Computed values

formula  symmetry  method  width of hyperbolic range [eV]  mean interband ε2 from 800 to 2500 nm
Au1 Ge2 La1 Rh1  P4/nmm  DFT-r2SCAN  0.00  30
Al1 Ni6 Ta1  P4/mmm  DFT-r2SCAN  0.00  42
La3 Rh8 Sn1  R3m  DFT-r2SCAN  0.00  55
Au1 Cu3 Y2  Imm2  DFT-r2SCAN  0.00  48
Co1 Cu1 Y2  Amm2  DFT-r2SCAN  0.00  35
Ni12AlAs3  P4/mmm  DFT-r2SCAN  0.00  47
Ga4 La1 Mg1  P6/mmm  DFT-r2SCAN  0.00  63
Ir1 Rh3 Zn2  P4/mmm  DFT-r2SCAN  0.00  67
Ba1 Ga5 Rh2  Immm  DFT-r2SCAN  0.00  34
Au5 La6 Zn1  Immm  DFT-r2SCAN  0.00  28
La1 Mg6 Sn6  Immm  DFT-r2SCAN  0.00  45
Ti2RhAu  P4/mmm  DFT-r2SCAN  0.00  40